Calculated properties

| formula | space group | system | method | electron work function [eV] |
|---|---|---|---|---|
| La2Pd2SiAs | P-6m2 | (11-20) surface, 10.7 Å film | r²SCAN+SOC | 3.69 |